DFT results

Compound & System & Method & O–O bond length at the defect [angstrom] & Total spin magnetic moment [Bohr magnetons] \\
\hline
c-In2O3 & titanium-oxygen pair (Ti_In–O_i), charge state +1, C1 symmetry & r2SCAN & 1.461 & 0 \\